S diffusion along the coincidence interface of Ir(111) with N-terminated WC-type TaN(0001), matched at 16:13 surface cells, rotated by 13.9°, TaN strained by 2.7% and 2.7%; r2SCAN (remark: this method missed its lab check; an idealized interface); relative energy of substitutional S, referenced to the most stable S state there: 0.00 eV; energy of the S_Ir–V_Ir pair relative to the most stable S state there: 0.61 eV; energy of interstitial or interstitialcy S above the most favourable S configuration there: 0.11 eV
S diffusion along the Σ5 (001) twist GB in fcc Ir; RPBE (remark: the same calculation in r2SCAN missed its lab check); relative energy of substitutional S, referenced to the most stable S state there: 0.00 eV; energy of the S_Ir–V_Ir pair relative to the most stable S state there: 0.43 eV; energy of interstitial or interstitialcy S above the most favourable S configuration there: 1.11 eV
S GB diffusion in fcc Cu (along the Σ7 (321)[-111] symmetric tilt GB); RPBE (remark: the same calculation in r2SCAN missed its lab check); relative energy of substitutional S, referenced to the most stable S state there: 0.00 eV; energy of the S_Cu–V_Cu pair relative to the most stable S state there: 0.25 eV; energy of interstitial or interstitialcy S above the most favourable S configuration there: 0.41 eV